Calculated properties

r²SCAN predicts that calcium zinc oxide (CaZn3O4) [Amm2] has a reciprocal of the direction-averaged inverse hole effective mass of 0.824 m0.
r²SCAN predicts that La4N3F3 [P2/m] ((001) biaxial strain, ε = -1.5%) has an energy relative to the unstrained structure of 2.829 meV atom⁻¹ and a mean in-plane stress (negative in compression) of -1.733 GPa.